{"compound": "SrCaF4", "space_group": "Fd-3m", "method": "WC", "remark": "doubtful: it includes the strain energy of another functional's geometry", "formation energy [eV per atom]": -3.9}
{"compound": "smithsonite (zinc carbonate)", "space_group": "R-3c", "system": "uniaxial [0001] strain of -1.2%", "method": "AM05", "strain energy [meV atom⁻¹]": 0.426, "tension-positive uniaxial stress [GPa]": -1.320}
{"compound": "monoclinic Ca5ZnO6", "space_group": "P2/m", "method": "PBE", "theoretical lowest direct bandgap [eV]": 3.109}
{"compound": "monoclinic CoNiAl2", "space_group": "P2/m", "system": "ε_biax = +0.75% in the (010) plane", "method": "PBEsol", "magnetic moment [μB per atom]": 0.2}
{"compound": "rhombohedral Sn4S7Se", "space_group": "R3m", "system": "ε_biax = -1.6% in the (10-10) plane", "method": "HSE06@PBE", "theoretical energy band gap [eV]": 1.5}
{"compound": "hexagonal Ru4GeSi", "space_group": "P-6m2", "system": "P = 6 GPa", "method": "PBEsol", "density of states within about 0.2 eV of the Fermi energy [states/eV per atom]": 1.398}
{"compound": "hexagonal Sc2V", "space_group": "P-6m2", "method": "SevenNet-0 (machine-learned potential)", "elastic constant C44 [GPa]": 10.72, "Poisson's ratio (Hill)": 0.379, "aggregate compressional wave velocity V_P [km/s]": 4.514, "v_t (polycrystal) [km/s]": 1.990, "Debye temperature Θ_D from the average sound velocity [K]": 245.0}
{"compound": "cubic TiCo2Mn", "space_group": "Fm-3m", "method": "vdW-DF-cx", "volume per atom [Å³ per atom]": 12}
{"compound": "cubic Tl2MgZnH6", "space_group": "Fm-3m", "system": "ε_biax = +0.8% in the (110) plane", "method": "PBEsol", "volume per atom [Å³ per atom]": 12}
{"compound": "orthorhombic HfSnSi2O8", "space_group": "Immm", "method": "PBEsol", "static dielectric constant ε_0": 16}
{"compound": "LuAgOS", "space_group": "I-4m2", "method": "PET-MAD-S 1.6 (machine-learned potential)", "volume per atom [Å³ per atom]": 17}
{"compound": "orthorhombic SnZrN2", "space_group": "Ima2", "method": "PBE", "hole conductivity effective mass (directional harmonic mean) [m₀]": 0.584}